monoclinic CuMnOF₂ (C2/m); r2SCAN+rVV10; V/N 12.3 Å³/atom
monoclinic InAlSi₂O₆ (Cc); r2SCAN meta-GGA; V/N 17.7 Å³/atom
trigonal NaTi₂Cl₆ (P-31m); rev-vdW-DF2; V/N 22.4 Å³/atom
rhombohedral Na₅Li(O₂)₃ (R3m); r2SCAN meta-GGA; V/N 12.2 Å³/atom